Simulation summary

formula, symmetry, case, method, remark, net magnetic moment μ [Bohr magnetons per atom], lab value
Co3IrNi2, P2/m, -, MS1, -, 1.15, -
AlPd3Mn2, P4mm, in the ferromagnetic phase, vdW-DF2, -, 1.31, -
Ru3Ni2, R-3m, -, SCAN+rVV10, -, 0.28, -
Au5Co, P4/mmm, biaxially strained by -0.75% in the (001) plane, rev-vdW-DF2+SOC, -, 0.29, -
MnFe3Ni8, Fmmm, +3% shear strain between [001] and [010], PBEsol, -, 1.32, -
Sc5CoGa4, P4/mmm, -3% biaxial strain in the (001) plane, PBEsol, -, 0.05, -
Gd2CN2O2, P-3m1, on the lattice of Nd2CN2O2, PBEsol+SOC, -, 1.99, -
zinc-blende manganese monotelluride, -, "(111) biaxial strain, ε∥ = +1.5%, ε⊥ = 0", HSE06, -, 2.50, -
Ni2Co3Ru, Amm2, -, PBEsol, -, 0.95, -
chromous iodide, Cmc2_1, -, LDA, -, 1.33, -
Ta3Co7FeAl, P3m1, -, HSE06, -, 1.35, -
Co3U2Si, P6_3/mmc, biaxially strained by +1.2% in the (0001) plane, r2SCAN, -, 0.41, -
PdCo5Ti6, Immm, -, r2SCAN, -, 0.44, -
Ir3SmB, Pm-3m, biaxially strained by -0.75% in the (001) plane, PBEsol, -, 1.01, -
Ga3Co4Cr, P4/mmm, -, PBEsol+SOC, -, 0.43, "CoCr0.25Ga0.75 (alloy): saturation moment per atom 0.35 μB (0 K, quenched, bulk magnetic measurements)"
Rb2KRuF6, Fm-3m, -, MN15-L, -, 0.10, -
cubic double perovskite strontium iron molybdenum oxide, -, -, PBEsol, -, 0.40, "Sr2FeMoO6 (tetragonal double perovskite, I4/m): saturation moment per atom 0.326 μB (5 K, 11.69% Fe/Mo antisite defects)"
Fe6GeO8, Fm-3m, under 6 GPa pressure, HSEsol, -, 0.80, -
In2Pu, Cmmm, biaxially strained by +1.5% in the (100) plane, optB86b-vdW, not the ground state, 0.00, -
FeCrSr4O6, C2/m, -0.8% [001] uniaxial strain, HSE06, -, 0.17, -
rutile VO2, P42/mnm, -, LDA+U, -, 0.33, -
Al2Fe3Ti, P4/mmm, biaxially strained by -3.6% in the (001) plane, AM05, -, 0.21, -
Ga2Gd, P6/mmm, -, PBEsol+SOC, -, 2.37, -
WMnPbO6, P312, up-down-up-down spin configuration, PBEsol, -, 0.00, -